GaAs(110) (clean surface), surface Ga atom (bonded to 3 As, and to S of the adsorbate; 0.4 Å below the adsorbate-free surface's top heavy atom) beside intact adsorbed EtSH, coverage 0.74 per nm² by r²SCAN+rVV10 -> shortest bond length Ga-As 2.44 Å, longest bond length Ga-As 2.45 Å, bond length Ga-S (to the adsorbate) 2.50 Å